IrSi7Y4 (space group Cmcm), large pair separation; HSE03 (remark: doubtful); N(E) within ~0.4 eV of EF: 0.298 states/eV per atom
CoGe2Si2W (space group P4/mmm); PBEsol; N(E) within ~0.4 eV of EF: 0.373 states/eV per atom; GH: 102.5 GPa; E_VRH: 259.4 GPa; elastic stiffness c11: 323.8 GPa; elastic stiffness c12: 126.9 GPa; elastic stiffness c13: 103.0 GPa